r²SCAN run on amorphous phase of InGaZnO4 (270 K/ps quench), Zn atom (bonded to 4 O; 3.36 Å from the defect) at an O vacancy holding one H (charge -1; as H on metal; the missing O was bonded to 2 In and 1 Ga; nearest metals Zn at 1.7 Å, In at 2.0 Å, In at 2.5 Å, Zn at 3.0 Å and Ga at 3.5 Å) (remark: such values missed their lab check; a learned potential made the glass; it may ionize in a larger cell; metals trap two of the electrons, and in HSE06 such forms are almost never as stable as charge +1) finished: ⁶⁷Zn quadrupole coupling C_Q (eQV_zz/h) = 24.3 MHz, ηQ = 0.55